Calculated properties

compound	symmetry	system	method	remark	result
amorphous indium-gallium oxide (1:5 In:Ga)	-	O atom (bonded to 1 In and 2 Ga; 3.54 Å from the defect) at interstitial H (charge -1; as a hydroxyl; nearest metals Ga at 2.5 Å, In at 2.7 Å, Ga at 2.7 Å, Ga at 2.9 Å and Ga at 2.9 Å)	r2SCAN	such values missed their lab check; a learned potential made the glass; metals trap two of the electrons, and in HSE06 such forms are almost never as stable as charge +1	C_Q (e²qQ/h) of ¹⁷O 5.76 MHz; quadrupolar asymmetry 0.40
hexagonal AlN (aluminum nitride)	P63mc	Mg interstitial at a threading edge dislocation, Burgers vector 1/3⟨11-20⟩, line along [0001], glide plane (1-100), core structure: 4 ring, one defect per 10.0 Å of line	HSE06 on r²SCAN geometries	not checked against measurements	equilibrium charge state q at the dislocation core for EF = E_VBM + Eg/2 0.00 e; thermodynamically stable defect charge state in bulk, midgap Fermi level 2 e; core-site defect level (+2/+1) above bulk Ev 2.06 eV; core-site defect level (+1/0) above bulk Ev 2.26 eV; core-site defect level (0/-1) above bulk Ev 3.23 eV; charge transition level ε(+2/0) in the bulk, relative to the VBM 4.67 eV
SiI3OCH3 adsorbed on Si-terminated ZrSi2(021) (axes c < a < b)	-	-	rev-vdW-DF2	-	shortest adsorbate-to-substrate I–Zr bond distance 3.08 Å; intramolecular C–H bond length of the adsorbed species 1.10 Å; intramolecular C–O bond length of the adsorbed species 1.44 Å; intramolecular O–Si bond length of the adsorbed species 1.64 Å; maximum Si-I bond length within the adsorbate 2.59 Å
Cl interstitial in 4:2:3 (In:Ga:Zn) amorphous In-Ga-Zn oxide	-	site average	HISS	a learned potential made the glass; not checked against measurements; a lower hop is often missed; one hop doesn't show how mobile it is	minimum Cl jump barrier, charge state -1 1.23 eV
elementary step SiH3Cl* → SiH3* + Cl* on the Ni/Si-terminated NiSi(111) surface precovered by 1.9 Me-amd nm⁻²	-	1.54 nm² cell, Me-amd: N,N'-dimethylacetamidinate	r²SCAN+rVV10//rev-vdW-DF2	the same calculation in rev-vdW-DF2 missed its lab check on clean surfaces' barriers; an adsorbed state may be short-lived; the saddle has no imaginary mode on a rigid slab; the layer rearranges into a higher form than its reference, and a lower one may exist; the search may have missed a lower arrangement of the layer; a lower path, on which other bonds change too, may exist; the barrier may be too low, as DFT didn't follow the whole path; getting through the layer probably has a higher barrier	activation barrier relative to the adsorbed reactant 0.39 eV
diamond cubic Si	Fd-3m	Sb on Si's site next to Te on Si's site, net spin 0 μB at charge +1 and 1 μB at charge 0	r2SCAN	it has rearranged away from the named sites; depends on the cell's size; such values missed their lab check	energy released on relaxing charge state +1 from the equilibrium geometry of charge state 0 to its own 0.03 eV; SHR in charge state +1, from the geometry of charge state 0 1.4; effective vibrational energy ħΩ of the charge +1 state along the +1/0 configuration coordinate 20 meV; energy released on relaxing charge state 0 from the equilibrium geometry of charge state +1 to its own 0.03 eV; SHR in charge state 0, from the geometry of charge state +1 1.3; effective vibrational energy ħΩ of the charge 0 state along the +1/0 configuration coordinate 19 meV
Ru (ruthenium)	P63/mmc	ordered alloy formed by replacing 1 out of every 16 Ru atoms with Ca, Ru15Ca (P-6m2), uncharged cell, stretched in the [0001] direction with all other strains free to relax	r2SCAN	run without spin, though a magnetic state lies lower at the highest stress	strain energy at 1% tensile strain 1.7 meV/atom; strain energy at 2.5% tensile strain 10.7 meV/atom; strain energy at 5% tensile strain 40.0 meV/atom; strain energy at 7.5% tensile strain 82.6 meV/atom; strain energy at 10% tensile strain 133.4 meV/atom; strain energy at 12.5% tensile strain 188.5 meV/atom
InSb (F-43m) at a substitutional N doping level of 2.3×10²⁰ cm⁻³ (Sb-site dopant fraction x = 1.56%)	-	neutral dopant repeated periodically, cell clamped at the dopant-free r2SCAN+rVV10 lattice, SO coupling ignored	LAK on r²SCAN geometries	the same calculation in HSE06 missed its lab check; the doped cell's gap is inverted; the doped cell is a semimetal	calculated doped-minus-undoped band gap difference using the host-like band edges -0.420 eV
free-standing (11-20)-cut membrane of corundum-structured Ga2O3 (R-3c) comprising 10 cationic layers	-	Miller indices referred to a 5.0 × 5.0 × 13.4 Å cell, clean surface	r²SCAN+rVV10	the same calculation in HSE06 missed its lab check; the k-mesh can miss a band edge	E_vac − E_VBM(bulk) averaged over both surfaces 8.32 eV
a-InGaZnO (In:Ga:Zn = 3:1:1)	-	O atom (bonded to 1 In, 1 Ga and 1 Zn; 2.90 Å from the defect) at interstitial H (charge -1; as a hydroxyl; nearest metals Zn at 2.6 Å, In at 2.9 Å, In at 2.9 Å, Ga at 3.0 Å and In at 3.1 Å)	LAK on r²SCAN geometries	such values missed their lab check; a learned potential made the glass; it may ionize in a larger cell; metals trap two of the electrons, and in HSE06 such forms are almost never as stable as charge +1	C_Q (e²qQ/h) of ¹⁷O 2.87 MHz
alpha-Al2O3	R-3c	Ru on Al's site, charge +2, spin 3/2, about C3 symmetry, nucleus: Ru with 6 O at 1.89 to 1.96 Å, part of the defect and with the most spin	PBEsol on HSE06 geometries	-	spin-up minus spin-down electron count in the atom's Voronoi cell 1.855 electrons
atomic Cl on Si-terminated tetragonal MoSi2(112) with 4.0 PF3 per nm² preadsorbed	-	periodic surface cell of 1.24 square nanometres	rev-vdW-DF2	this method missed its lab check on clean surfaces; the surface itself rearranges; the layer rearranges into a lower form than its reference; an adsorbed state may be short-lived; the layer has a lower arrangement that the search missed; the search may have missed a lower arrangement of the layer	E_ads (negative if bound) -3.94 eV
hydroxylated bixbyite In2O3(111) surface with 3.4 bridging OH groups per nm²	-	surface O atom (bonded to H and In, and to Hf of the adsorbate; 0.5 Å above the adsorbate-free surface's top heavy atom) beside reacted Hf(NMe2)4 (turned into C8H25HfN4 (with H from the slab, on In and O)), coverage 0.56 × 10¹⁴ cm⁻²	PBEsol ΔSCF on r²SCAN+rVV10 geometries	its lab check passed, but had no case like this; other products may be lower	O 1s binding energy (referenced to the vacuum level of the adsorbate-free surface, calibrated to one measured line) 535.64 eV; O 1s binding energy shift relative to the substrate peak 1.59 eV
gaseous InOI	-	name: iodooxoindium	binary-encounter-Bethe (BEB) theory on G0W0 levels//ωB97X-D3(BJ)	this method missed its lab check	peak electron-impact TICS 11.1 Å²
4H-silicon carbide	-	substitutional Sc on the Si site next to substitutional Al on the Si site (Sc_{Si}–Al_{Si}), 4H polytype, charge -1, spin 1/2, on the hexagonal site of Si and the quasi-cubic site of Si, about Cs symmetry, nucleus: C with 4 Si at 1.87 to 1.91 Å, 2.81 Å from the atom with the most spin, mean of 2 alike	PBEsol on HSE06 geometries	-	isotropic ¹³C hyperfine coupling constant 11.4 MHz; dipolar ¹³C hyperfine coupling constant T (A∥ = a_iso + 2T) 6.27 MHz; spin-up minus spin-down electron count in the atom's Voronoi cell 0.058 electrons
rhombohedral LaAlO3	R-3c	Zr on La's site	r2SCAN	the spin is unsure	number of unpaired electrons (q = +1) 0.0; number of unpaired electrons (q = 0) 1; m_loc(Zr), q = 0, PAW-sphere projection 0.63 Bohr magnetons
interface model of orthorhombic Hf0.5Zr0.5O2(100) on a-SiO2	-	O atom (bonded to 1 Si at 1.64 Å, 1 Hf at 2.15 Å and 1 Zr at 2.21 Å; 3.0 Å from the defect's centre; 0.1 Å into the orthorhombic Hf0.5Zr0.5O2 from the interface) at an O vacancy with added F (charge +1; 0.7 Å into the orthorhombic Hf0.5Zr0.5O2 from the interface) in a stack	r²SCAN ΔSCF on HSE06 geometries	atoms' shifts narrowly missed their lab check; one small model of the interface; the alloy is an ordered stand-in	O 1s BE shift vs. the same atom without the defect 0.35 eV
the gas-phase ligand exchange AlH(CH3)2 + SiH(CH3)3 → AlH2(CH3) + Si(CH3)4	-	-	CCSD(T)//ωB97X-D3(BJ)	not checked against measurements	enthalpy change of the reaction at 298 K -2.1 kJ/mol
cubic Cu (copper)	Fm-3m	cleavage fracture on a (100) plane decorated with As_Cu substitutional defects, As areal density 3.92 nm⁻², i.e. 1 per 4 in-plane primitive cells, uncharged cell, interlayer spacing 1.79 Å at the cut	r2SCAN	-	normal traction Tn at rigid opening δ = 0.25 Å 14.7 GPa; normal traction Tn at rigid opening δ = 0.45 Å 18.4 GPa; normal traction Tn at rigid opening δ = 0.54 Å 18.8 GPa; normal traction Tn at rigid opening δ = 0.65 Å 18.4 GPa; normal traction Tn at rigid opening δ = 0.9 Å 16.0 GPa; normal traction Tn at rigid opening δ = 1.4 Å 9.88 GPa
monoclinic ZrO2(001) hydroxylated to 7.5 bridged OH groups/nm²	-	C atom (in C6H17HfN2O; bonded to 3 H and N; one of 2 alike) of the adsorbed product of the step O-Hf(NEtMe)3* + H2O → O-Hf(NEtMe)2(OH)* + HNEtMe (earlier: Hf(NEtMe)4 binds at O-H and loses NEtMe as HNEtMe), coverage 0.93 × 10¹⁴ cm⁻²	PBEsol ΔSCF on r²SCAN+rVV10 geometries	not checked against measurements; the product may have lower forms	core-level C 1s binding-energy shift relative to C bonded to 3 H and N in gaseous Hf(NEtMe)4, a mean over 4 such atoms -0.63 eV
a-InGaZnO (In:Ga:Zn = 1:3:6)	-	Ga atom (bonded to 4 O; 3.39 Å from the defect) at an O vacancy holding one H (charge -1; as H on metal; the missing O was bonded to 1 Ga and 3 Zn; nearest metals Zn at 1.9 Å, Zn at 2.0 Å, Ga at 2.1 Å, Zn at 2.7 Å and Ga at 2.8 Å)	r2SCAN	not checked against measurements; a learned potential made the glass; metals trap two of the electrons, and in HSE06 such forms are almost never as stable as charge +1; without the cell's charged background, about 0.2 eV higher per unit of positive charge; with the core hole its sign may differ	initial-state contribution to the Ga 1s binding energy shift from the average over Ga atoms in the defect-free film 0.00 eV; initial-state Ga 1s core-level binding energy shift relative to the same atom in the defect-free structure 0.08 eV
amorphous indium-zinc oxide (2:1 In:Zn)	-	O atom (bonded to 2 In and 2 Zn; 3.40 Å from the defect) at interstitial H (charge -1; as a hydroxyl; nearest metals Zn at 2.4 Å, In at 2.8 Å, In at 2.9 Å, In at 3.0 Å and In at 3.1 Å)	HSE06 on r²SCAN geometries	such values missed their lab check; a learned potential made the glass; metals trap two of the electrons, and in HSE06 such forms are almost never as stable as charge +1	C_Q (e²qQ/h) of ¹⁷O 3.35 MHz
amorphous In-Ga oxide (In:Ga = 3:1)	-	O atom (bonded to 4 In; 3.45 Å from the defect) at an O vacancy holding one H (charge -1; as H on metal; the missing O was bonded to 4 In; nearest metals In at 2.0 Å, In at 2.3 Å, In at 2.3 Å, In at 2.3 Å and In at 3.6 Å)	r2SCAN	such values missed their lab check; a learned potential made the glass; it may ionize in a larger cell; metals trap two of the electrons, and in HSE06 such forms are almost never as stable as charge +1	C_Q (e²qQ/h) of ¹⁷O 2.70 MHz; quadrupolar asymmetry 0.46
hexagonal Hf (hafnium)	P63/mmc	interstitial hydrogen atom at an I₂-type stacking fault on (0001)	r2SCAN	-	d_min(H–X) at the minimum-energy site in the fault, X = any neighbouring atom 1.995 Å; H nearest-neighbour distance far from the fault plane 1.986 Å; relaxation volume far from the fault 3.2 Å³